DFT results

According to PBEsol on HSE06 geometries, interstitial Sc in diamond cubic Si (Fd-3m) (charge 0, spin 3/2, about Td symmetry, nucleus: Si with 4 Si at 2.32 to 2.45 Å and 1 Sc at 2.51 Å, 2.51 Å from the atom with the most spin, mean of 4 alike) (remark: the ground state is unsure; sensitive to the k-mesh; the isotropic part lacks core polarization) has an isotropic ²⁹Si hyperfine coupling a of -20.3 MHz and an axial ²⁹Si hyperfine coupling b (A∥ = a + 2b) of -0.53 MHz.